Computed values

## reaction Ti(CH3)2Cp2(g) + 2 SiH4(g) → TiSi2(s) + 4 C2H2(g) + 4 CH4(g)
ωB97M(2) with measured sublimation enthalpies and rev-vdW-DF2's formation energy of the solid results
remark: the same calculation in ωB97M-V missed its lab check
change in enthalpy on reaction, ΔH, at 298 K: 3.83 eV

## TiRu (space group Pm-3m, no. 221), Na diffusion by exchange with a vacancy, Ru-substitutional, in a pair with V_Ru, rich limits at Δμi = 0 or zero vacancy formation energy, whichever is reached first, without other compounds
r2SCAN results
remark: this method missed its lab check; an upper bound; diffusion in real samples may be far faster
Ea for diffusion, equilibrium cv, Ru-rich: 6.93 eV
Ea for diffusion, equilibrium cv, Ti-rich: 5.24 eV

## reaction TiCpCl3* → Ti(cyclo[CCHCHCHCH])Cl3* + H* on Al-terminated γ-TiAl(110) precovered with 7.3 CH3 per nm², lateral cell area: 1.37 nm²
harmonic transition-state theory on rev-vdW-DF2 results
remark: this method missed its lab check on clean surfaces' barriers; the barrier may be too high, as the path starts above the reactants' lowest state; the surface itself rearranges; counts from the reactant's rearranged layer; the top may be too high, as its layer is in a higher form than the reactant's; a lower path, on which other bonds change too, may exist; may be too fast, as any rise to the separated fragments isn't counted
log10 of the probability of reaction per impinging gas molecule at 300 °C, provided the layer does not block it: -19.0

## Be-Ge codoped zincblende AlN with 16.7% and 16.7% of the cations replaced, respectively, 0 GPa, Al32Be8Ge8N48 quasirandom supercell, single configuration
r2SCAN results
remark: not checked against measurements
unit-cell dimension a: 4.322 Å

## non-crystalline In-Zn oxide of metal composition In:Zn = 1:2, O atom (bonded to 4 Zn; 3.10 Å from the defect) at an O vacancy holding one H (charge +1; as H on metal; the missing O was bonded to 4 Zn; nearest metals Zn at 1.9 Å, Zn at 1.9 Å, Zn at 2.0 Å, Zn at 2.5 Å and Zn at 3.5 Å)
HSE06 on r2SCAN geometries results
remark: such values missed their lab check; a learned potential made the glass; the sign means little, as η is near 1
¹⁷O quadrupole coupling constant (C_Q): 2.08 MHz

## a Ga vacancy near the interface of pseudomorphic Al0.5Ga0.5N on GaN(0001), 1.6 Å into the Al0.5Ga0.5N from interface 1, the Ga face, (0001), of GaN against Al0.5Ga0.5N, at a site bonded to 4 N
HSE06 results
remark: one site in one model
integrated spin density in charge state -3: 0.00 μB
closest N–N distance across the vacancy at charge -3: 3.52 Å

## 1T-HfS2 (space group P-3m1), interstitial Co, with the pure elements as reservoirs
rev-vdW-DF2 with HSE06 band edges results
remark: a lower state may be missing; not checked against measurements
defect formation enthalpy with the Fermi energy at midgap: 0.17 eV
favored charge state for the Fermi level at the gap center: 1 e

## α-cristobalite SiO2(101) with 4.9 single silanols per nm², reaction O-La(iPrCp)2* + H2O + H2O → O-La(iPrCp)(OH)* + iPrCpH + H2O (co-reactant's ligand exchange; following O-H* + La(iPrCp)3 → O-La(iPrCp)2* + iPrCpH; the grafted La is bonded to two O and two OH of the surface), 1.63 nm² cell
transition-state theory on r2SCAN+rVV10 results
remark: this method missed its lab check on barriers; a higher saddle may lie on the way; the products lie above the transition state
log10 of the rate constant (s⁻¹) for reaction from the adsorbed state at 100 °C: -4.2
log10 of the rate constant (s⁻¹) for reaction from the adsorbed state at 200 °C: -0.5
log10 of the rate constant (s⁻¹) for reaction from the adsorbed state at 300 °C: 1.9
log10 of the rate constant (s⁻¹) for reaction from the adsorbed state at 400 °C: 3.6